Simulation summary

DFT (PBE) predicts that V2MoRu3Si3 (Amm2) has a calculated band gap of 0.00 eV.
B3LYP predicts that Cu2CN2 (I4/mmm) (-0.75% (100) biaxial strain) has a calculated band gap of 2.06 eV.
As measured, In0.5Al0.5N (alloy, wurtzite, P63mc) has an optical gap of 2.56 eV (film, sputtered on sapphire, degenerate n-type 10^20-10^21 cm-3, Burstein-Moss shifted). DFT (PBE) gives ordered In0.5Al0.5N (P3m1) (-3% (0001) biaxial strain) a calculated band gap of 0.00 eV.
DFT (PBE) predicts that PbSiCSn (Cm) has a calculated band gap of 0.00 eV.
DFT (r2SCAN) predicts that VTaO4 (P-4m2) has a calculated band gap of 0.91 eV.
DFT (r2SCAN) gives Ni2SiAl (P4/mmm) (on the lattice of Ni2GaAl) a calculated band gap of 0.00 eV.
DFT (PBE) gives TiSnS4 (Imma) (+5.4% shear strain between [010] and [001]) a calculated band gap of 0.00 eV.
DFT (r2SCAN) gives B2 VMn (-3% (001) biaxial strain) a calculated band gap of 0.00 eV.
HSE03 predicts that InGaPAs (Pmm2) has a calculated band gap of 0.70 eV.
In the lab, PbTe (Fm-3m) shows a band gap of 0.31 eV (cubic, 298 K). hybrid DFT (HSE06) gives rock-salt PbTe (Fm-3m) a calculated band gap of 1.18 eV.
optB88-vdW predicts that Li2TaNbO6 (R3) has a calculated band gap of 3.38 eV.
WC predicts that Ge2ZnH6 (I4/mmm) has a calculated band gap of 0.00 eV.